First-principles data

formula; space group; case; method; remark; result
Pb8Se5S3; -; sheet; HSE06; doubtful: it includes the strain energy of another functional's geometry; E_mix (reference: PbSe and PbS sheets of the same type) 0.688 meV/atom
Sc₄Co₇Ge₆; Im3̄m, #229; neutral missing scandium atom (v_Sc), 34-atom simulation cell, with respect to the elemental phases; r2SCAN; -; defect formation energy 4.2 eV